Calculated properties

Within r²SCAN, LiErW2O8 (P2/c, no. 13) is found to have a second-order elastic constant C44 of 27.6 GPa, a second-order elastic constant C55 of 42.7 GPa, a second-order elastic constant C66 of 59.0 GPa, a second-order elastic constant C15 of -7.0 GPa, a second-order elastic constant C25 of 34.7 GPa and a second-order elastic constant C35 of -0.7 GPa.
MnGeN2 (Pna21, no. 33) was studied in r²SCAN, where its second-order elastic constant C44 equals 70.9 GPa, its second-order elastic constant C55 equals 63.8 GPa and its second-order elastic constant C66 equals 77.0 GPa.
Within r²SCAN, Ba2Mg6ZnIn (R-3m) is found to have a second-order elastic constant C11 of 54.8 GPa, a second-order elastic constant C12 of 17.0 GPa, a second-order elastic constant C13 of 19.5 GPa, a second-order elastic constant C33 of 50.9 GPa, a second-order elastic constant C44 of 25.5 GPa and a second-order elastic constant C14 of -4.6 GPa.
La2ZrPd3Ge4 (P-4m2, no. 115) was studied in r²SCAN, where its second-order elastic constant C11 equals 153 GPa, its second-order elastic constant C12 equals 84.9 GPa, its second-order elastic constant C13 equals 87.7 GPa, its second-order elastic constant C33 equals 152 GPa, its second-order elastic constant C44 equals 44.4 GPa and its second-order elastic constant C66 equals 34.5 GPa.